[r2SCAN+D4] Sb4As2Te3 (C2): net spin moment = 0.00 μB per atom
[r2SCAN meta-GGA] nickel orthosilicate spinel: shear modulus μ = 107 GPa, tensile modulus = 277 GPa; vs observed: shear modulus = 106 GPa (spinel, single crystal, 298 K)
[HSE06, of the electrons alone, at long wavelengths] ZrNbO3N (P21, no. 4): n_max − n_min = 0.146, refractive index = 2.463
[r2SCAN meta-GGA] RbBiF4 (Pnma, no. 62): theoretical band gap = 5.32 eV